Task: estimate the r2SCAN+rVV10 result for the reaction O-H* + SiH(NMe2)3 → O-SiH(NMe2)2* + HNMe2 (first ligand exchange) on hydroxylated ZnO(10-10) (wurtzite) with 3.0 terminal OH, 3.0 bridging OH and 3.0 H2O per square nanometre (1.34 nm² cell) (remark: not checked against measurements; the by-product is still bonded).
Answer: E_rxn with the gaseous product still adsorbed, relative to the separated reactants -0.58 eV and desorption energy E_des (gaseous product) 0.21 eV

Q: What does LAK on r2SCAN geometries give for an In atom (bonded to 6 O at 2.05 to 2.38 Å) in amorphous In-Ga oxide (In:Ga = 1:2) (defect-free, quenched sample 4) (remark: such values missed their lab check, which had only other elements; a learned potential made the glass)?
A: The indium-115 quadrupolar coupling C_Q is -205 MHz.

Task: estimate the r2SCAN+rVV10 result for Sc on S's site in free-standing monolayer 2H-MoS2 (remark: not checked against measurements).
Answer: ΔH_f (q = 0) from hcp Sc and α-S 1.72 eV

Task: estimate the LAK on r2SCAN geometries result for a Zn atom (bonded to 4 O; 2.76 Å from the defect) at interstitial H (charge -1; as H on metal; nearest metals In at 1.8 Å, In at 2.2 Å, Zn at 2.8 Å, In at 3.2 Å and Ga at 3.4 Å) in amorphous multicomponent oxide with In, Ga and Zn cations in a mole ratio of 3:2:1 (remark: such values missed their lab check; a learned potential made the glass; usually not the lowest form at this charge).
Answer: zinc-67 quadrupolar coupling C_Q -24.4 MHz